First-principles data

Formula & System & Method & Remark & Result \\
\hline
amorphous MoO3 with 4.1 OH per nm² (a model of molybdenum's native oxide) & HfCl4 adsorbed on a full inhibitor layer of 3-hexyne (bound by hexyne + H* → C6H11*; 2.7 per nm²), 1.46 nm² cell, gas at 10 Pa & transition-state theory on rev-vdW-DF2//r²SCAN+rVV10 & not checked against measurements; one patch of a glass that a learned potential made; with estimated vibrations & common logarithm of the fraction of sites occupied by the intact molecule at equilibrium at 250 °C, disregarding reactions -6.1 \\
clean W(110) & MoCl5 adsorbed on a full inhibitor layer of 1,3-dimethylimidazol-2-ylidene (bound by IMe → C5H7N2* + ½ H2; 3.4 per nm²), less one molecule per cell,, A = 1.48 nm², P = 10 Pa & transition-state theory on r²SCAN+rVV10 & not checked against measurements; with estimated vibrations & common logarithm of the fraction of sites occupied by the intact molecule at equilibrium at 400 °C, disregarding reactions 0.0 \\